First-principles data

crystal & symmetry & case & functional & remark & conduction-band effective mass [mₑ] \\
\hline
ZnAl₂Se₄ (zinc aluminum selenide) & R3̄m, no. 166 & +3% biaxial strain in the (0001) plane, other dimensions held & r2SCAN-L & - & 0.19 \\
HfTi₂SnS₈ (hafnium titanium tin sulfide) & P3m1, no. 156 & at 1 GPa & rVV10 & doubtful: the gap is so narrow that the bands may be inverted & 1.05 \\
InB₃N₄ & Amm2, no. 38 & - & mTASK & - & 0.39 \\
ordered Sn₀.₆₂₅Ge₀.₃₇₅O & P4mm, no. 99 & - & rev-vdW-DF2 & - & 0.28 \\
C₅H₄P₂O₃Te₂ & P1̄, no. 2 & - & PBEsol+D3 & - & 3.26 \\
Na₃Sr₃Sb₂Bi & P6̄2m, no. 189 & - & HSE06 & - & 0.11 \\
CsTlCu₂I₄ (cesium thallium copper iodide) & I222, no. 23 & - & GGA-PBEsol & - & 1.86 \\
tetragonal PWO & - & +0.5% uniaxial strain along [001] & LDA & - & 0.93 \\